First-principles data

1. ordered GaP0.5As0.5 [#156], P3m1 configuration, 17% heteroatomic pairs: r2SCAN+D3(BJ) heat of formation -0.47 eV atom⁻¹
2. TiTaO4 [#166]: DFT-PBE heat of formation -2.64 eV atom⁻¹
3. Fe2Pt3Co3 [#99]: SevenNet-l3i5 (machine-learned potential) heat of formation -0.14 eV atom⁻¹
4. Ti3Co3GeSi2 [#174]: PW91 heat of formation -0.71 eV atom⁻¹
5. NbWTe4 [#187]: LAK (remark: doubtful: it includes the strain energy of another functional's geometry) heat of formation -0.19 eV atom⁻¹
6. LiAsSe2 [P4/mmm]: PBE+D3 heat of formation -0.52 eV atom⁻¹
7. HfPtSi2 [#31]: PET-OMAD-S (machine-learned potential) heat of formation -0.71 eV atom⁻¹
8. NiBiAsO5 [P-1]: PBE+U heat of formation -1.65 eV atom⁻¹